formula  symmetry  method  remark  calculated band-gap energy [eV]
Si₃Sn  Imm2  LDA  doubtful: the gap is so narrow that the bands may be crossed or inverted  0.11
IrMoNb₂  Fm3̄m  MVS  -  0.00